{"compound": "ordered Hf0.5Zr0.5O2", "space_group": "Pc, No. 7", "system": "substitutional Al on the Hf site adjacent to substitutional N on the O site, polar orthorhombic phase, Hf and Zr in alternate (001) planes, charge +1, spin 1/2, on the O site with 2 Hf and 1 Zr at a mean 2.11 Å, about C1 symmetry, nucleus: Hf with 7 O at 2.08 to 2.29 Å, 3.13 Å from the atom with the most spin", "method": "HSE06", "remark": "the isotropic part lacks core polarization", "hafnium-177 hyperfine interaction tensor eigenvalue closest to zero [MHz]": 21.8, "¹⁷⁷Hf A-tensor eigenvalue of intermediate magnitude [MHz]": 21.9, "principal component of A(¹⁷⁷Hf) with the largest absolute value [MHz]": 28.3}